{"compound": "MoW8", "space_group": "No. 139", "method": "r²SCAN", "stiffness coefficient c11 [GPa]": 548, "stiffness coefficient c12 [GPa]": 197, "stiffness coefficient c13 [GPa]": 198, "stiffness coefficient c33 [GPa]": 547, "stiffness coefficient c44 [GPa]": 146, "stiffness coefficient c66 [GPa]": 147}